Computed values

HISS run on C on O's site with added F near the interface of amorphous SiO2 on amorphous InGaZnO4 (model 2), 2.0 Å deep in a-InGaZnO4, measured from interface 1 (remark: one site in one model; includes a wider rearrangement of the stack; an unsure charge correction; not checked against measurements) finished: binding energy of F relative to a free F atom (positive if bound), charge state +3 before and after binding = 4.28 eV, detachment energy of fluorine as a free atom when the Fermi level lies at the valence band edge of amorphous InGaZnO4 = 0.56 eV, F binding energy with E_F at midgap of a-InGaZnO4 (free-atom reference, positive = bound) = 2.33 eV
HSE run on C dangling bond with three Si neighbors and an added F atom near the polar 4H-SiC/SiO2 interface in model 3, at a depth of 0.9 Å in 4H-SiC, measured from interface 2 between its C face (000-1) and SiO2 (remark: one site in one model; the site was built around H, so may be tight; a lower structure may be missing; a nearby site is lower; a lower state of another sort isn't counted; not checked against measurements) finished: binding energy of F relative to a free F atom (positive if bound), charge state -1 before and after binding = 2.11 eV